compound  space group  system  method  remark  result
gas-phase reaction Sr(C5Me5)2 → Sr(C5Me5) + C5Me5  -  -  PBE0-D3(BJ)  not checked against measurements  entropy of reaction, ΔS_rxn (T = 298 K, P = 1 bar) 172 J/(mol K)
ordered Ge₀.₂₅Si₀.₇₅  #115  Be_Ge defect, chemically ordered alloy  DD-RSH-CAM  may be too deep; a charge may not be stable; this method missed its lab check  E_c − ε(-1/-2) 0.29 eV
hydrogen-passivated Si₀.₅Ge₀.₅(100)-2×1 surface with a single H bonded to every dimer atom  -  etch step (*Si)GeH3 + H(g) → *Si• + GeH4(g) (H• breaking the last Ge-Si back bond, from the Ge side; once the site has reacted with 2 H2), before the step the site Ge has bonds of 1.53, 1.53 and 1.54 (to H) and 2.40 Å (to Si), of which the 2.40 Å one breaks, 1.22 nm² slab cell  r2SCAN+rVV10  its k-points omit Γ, so the gap may be too wide; one random arrangement of the alloy  calculated band gap of the thin slab before the reaction step, including surface states 1.81 eV
slab of orthorhombic Hf₀.₅Zr₀.₅O₂ between the (001) faces of two tungsten electrodes, with a further 6.0 O atoms per square nanometre  -  added N atom (bonded to 4 W at 1.93 to 2.20 Å; in the electrode's outer plane that the polarization points towards) at N on O's site (in the electrode's outer plane that the polarization points towards) in a stack  PBEsol ΔSCF on r2SCAN geometries  atoms' shifts narrowly missed their lab check; one small model of the interface; the stack has a lower, rebuilt form; includes a wider rearrangement of the stack; atoms move off their sites; the oxide's binding energies are probably too high  N 1s BE (vs. E_F, calibrated to one measured line) 397.80 eV